Calculated properties

HgF2 (space group Pnma), +1% uniaxial strain along [100] by PET-OMAD-S+D3(BJ) (machine-learned potential) -> min. optical phonon freq. at Γ (imag. as negative) 38.86 1/cm
Cd$_{2}$Sn$_{2}$AsBiSb$_{2}$ (space group C2) by DFT (PBEsol) -> min. optical phonon freq. at Γ (imag. as negative) 25.64 1/cm
MoW$_{2}$ZrSi$_{8}$ (space group Pmmm) by PET-OMat-S (machine-learned potential) -> min. optical phonon freq. at Γ (imag. as negative) 131.1 1/cm
BaNaSF (space group P4/nmm), +3.6% [001] uniaxial strain by DFT (PBEsol) -> min. optical phonon freq. at Γ (imag. as negative) 66.82 1/cm, average electronic part of the relative permittivity 3.796, n$_{∞}$ (orientational average) 1.948, n$_{e}$ − n$_{o}$ -0.077
GaAl$_{4}$N$_{5}$ (space group Immm), biaxial ε$_{∥}$ = -3.6%, (001) plane by r2SCAN meta-GGA -> min. optical phonon freq. at Γ (imag. as negative) 180.6 1/cm, average electronic part of the relative permittivity 4.979, n$_{∞}$ (orientational average) 2.231
NbCaO$_{3}$ (space group R3c) by DFT (PBEsol) -> min. optical phonon freq. at Γ (imag. as negative) 105.1 1/cm
PdPtLa$_{2}$P$_{2}$ (space group P$\bar{6}$m2), biaxial ε$_{∥}$ = -1%, (0001) plane by PET-OMat-S (machine-learned potential) -> min. optical phonon freq. at Γ (imag. as negative) 52.13 1/cm
K2La2SSe3 (space group P3m1) by DFT (PBEsol) -> min. optical phonon freq. at Γ (imag. as negative) 32.19 1/cm, average electronic part of the relative permittivity 5.306, n$_{∞}$ (orientational average) 2.304, n$_{e}$ − n$_{o}$ -0.322
L12 CdPt$_{3}$, biaxial ε$_{∥}$ = +1.6%, (001) plane by HSE06 hybrid DFT -> min. optical phonon freq. at Γ (imag. as negative) 103.8 1/cm
TaC (space group Cmcm) by r2SCAN meta-GGA -> min. optical phonon freq. at Γ (imag. as negative) 144.3 1/cm
LiAgAl2Te4 (space group I-4) by DFT-LDA -> min. optical phonon freq. at Γ (imag. as negative) 36.45 1/cm
Pt$_{2}$HfS$_{2}$Se$_{4}$ (space group C2/m) by r2SCAN+D3(BJ) -> min. optical phonon freq. at Γ (imag. as negative) -30.27 1/cm
ScLi$_{3}$As$_{2}$ (space group P$\bar{3}$m1), fixed Li$_{3}$GdAs$_{2}$ cell by PET-OMat-S (machine-learned potential) -> min. optical phonon freq. at Γ (imag. as negative) 95.79 1/cm
Mn$_{4}$ZrHf (space group F$\bar{4}$3m), -0.5% [110] uniaxial strain by PET-OMat-S (machine-learned potential) -> min. optical phonon freq. at Γ (imag. as negative) 132.7 1/cm
GaGe$_{2}$Sb (space group I$\bar{4}$2d) by r2SCAN meta-GGA -> min. optical phonon freq. at Γ (imag. as negative) 64.73 1/cm, κ$_{l}$,avg (300 K) 21.11 W/m-K, κ$_{lat}$ ⊥ c at 300 K 21.14 W/m-K, phonon thermal conductivity along the c-axis at 300 K 21.05 W/m-K, κ$_{l}$,avg (300 K, no isotope scattering) 22.02 W/m-K
SnGe3Si6 (space group Imm2), +3% biaxial strain in the (100) plane by DFT (PBEsol) -> min. optical phonon freq. at Γ (imag. as negative) 54.52 1/cm
SnSiAs$_{2}$ (space group I$\bar{4}$2d) by HSE06 hybrid DFT -> min. optical phonon freq. at Γ (imag. as negative) 40.22 1/cm
MoNiO$_{3}$ (space group R$\bar{3}$) by PET-OMat-S (machine-learned potential) (remark: doubtful: it relaxed to a cell whose proportions differ from the given one's by over 8%) -> min. optical phonon freq. at Γ (imag. as negative) 114.9 1/cm
AgGaTe$_{4}$ (space group P2/m), under 1 GPa pressure by r2SCAN meta-GGA -> min. optical phonon freq. at Γ (imag. as negative) 46.18 1/cm
GaFe$_{3}$ (space group Immm), +2% [010] uniaxial strain by HSE06 hybrid DFT -> min. optical phonon freq. at Γ (imag. as negative) 119.5 1/cm
HfMoNi6 (space group P-6m2) by HSE06 hybrid DFT -> min. optical phonon freq. at Γ (imag. as negative) 102.1 1/cm
AlAuSe$_{2}$ (space group P$\bar{4}$m2) by DFT-LDA -> min. optical phonon freq. at Γ (imag. as negative) -92.92 1/cm
GaCuPdMg (space group F$\bar{4}$3m) by GAM -> min. optical phonon freq. at Γ (imag. as negative) 140.6 1/cm
ReAlSn (space group P4/nmm) by DFT (PBEsol) -> min. optical phonon freq. at Γ (imag. as negative) 103.5 1/cm